First-principles data

## rorisite (calcium fluorochloride)
r²SCAN+rVV10 results
formation enthalpy: -3.60 eV/atom

## LaGa4 (space group #139)
DFT-PBEsol results
resistivity of a square wire of width 8 nm at 300 K: 32.8 μΩ-cm

## RbKI2O4F4 (space group P21)
r²SCAN+rVV10 results
remark: without LO-TO splitting
maximum zone-center phonon frequency (no LO-TO splitting): 850 cm-1

## Zr5Sb3Se (space group P63/mcm)
anisotropic Eliashberg theory in r²SCAN results
Tc (anisotropic Eliashberg, r2SCAN): 4.3 K